DFT results

Compound & System & Theory & Remark & E_m of the Au–vacancy complex on Cu sites, ∥ [1̄01] [eV] & E_m of the Au–vacancy complex on Cu sites, ∥ [12̄1] [eV] \\
\hline
interfacial diffusion of Au at the Cu(111)/TaN(0001) coincidence interface with N-terminated WC-type TaN & 4:3 coincidence cell, rotation angle 30°, TaN strained by -0.6% and -0.6% & r2SCAN & this method missed its lab check; an idealized interface & 1.54 & 1.54 \\